Computed values

Compound & Space group & Theory & ρ$_{calc}$ [g/cm^3] & Decomposition energy ΔE$_d$ (compound minus competing phases) [meV/atom] & E$_{coh}$ per atom [eV atom⁻¹] \\
\hline
Cs$_3$NbCl$_8$ & P6$_3$mc, hexagonal & r2SCAN+rVV10 & 3.32 & 46 & 3.61 \\
Zn3BeTe4 & P-43m & DFT-r2SCAN & 5.50 & 12 & 2.69 \\